DFT results

HgSe (space group P42/mnm) by mBEEF => energy of formation -0.18 eV/atom; vs lab value: HgSe (F-43m): formation enthalpy -43.3 kJ/mol, or -0.224 eV/atom
Zn5S3Se2 (space group Cm) by HSE06 => energy of formation -0.93 eV/atom
ordered YNi2GeSb0.5As0.5 (space group Amm2) by PBEsol => energy of formation -0.75 eV/atom
AgRbTe (space group P63/mmc) by r²SCAN => energy of formation -0.78 eV/atom
Hf6W3Pd2Au (space group Cmmm) by HSE06 => energy of formation -0.32 eV/atom
IrKTe2 (space group P-3m1) by PBEsol => energy of formation -0.53 eV/atom
CuPS4 (space group P-1) by PET-OMAD-S+D3(BJ) (machine-learned potential) => energy of formation -0.21 eV/atom
TiNbMoGe (space group P4mm) by r²SCAN+rVV10 => energy of formation -0.36 eV/atom
CaMgS2 (space group P4/mmm) by LDA => energy of formation -1.90 eV/atom
Hf2CuGe (space group P4/mmm) by N12 => energy of formation -0.37 eV/atom
PdY (space group Cmcm) by r²SCAN => energy of formation -0.95 eV/atom; vs lab value: PdY (phase not stated): formation enthalpy -0.984 eV/atom (298 K, high temperature calorimetry)
ordered In0.5Ga0.5P0.5Sb0.5 (space group Pmn21) by r²SCAN+rVV10+SOC (remark: doubtful: it includes the strain energy of another functional's geometry) => energy of formation -0.24 eV/atom
BaPd2Au4 (space group I4/mmm) by HSE06 (remark: doubtful: it includes the strain energy of another functional's geometry) => energy of formation -0.42 eV/atom
ordered Sc2TiMg0.5Zn0.5N (space group I4/mmm) by TM => energy of formation -0.86 eV/atom
O8ScV2Y (space group I-4m2) by r²SCAN => energy of formation -3.24 eV/atom
Hg3S2Se (space group Imm2) by HSE06 => energy of formation -0.27 eV/atom